Simulation summary

Calculations on wolframite-type ScTaO₄ with r²SCAN (on a learned potential's structures, which DFT didn't relax again where its forces were small, with any size correction from that potential's own relaxations) yield a lowest energy barrier for long-range migration of interstitial H of 0.786 eV.
Calculations on Sc₂MoO₆ [P4₂/mnm] with r²SCAN (on a learned potential's structures, which DFT didn't relax again where its forces were small, with any size correction from that potential's own relaxations) yield a lowest energy barrier for long-range migration of interstitial H of 1.019 eV.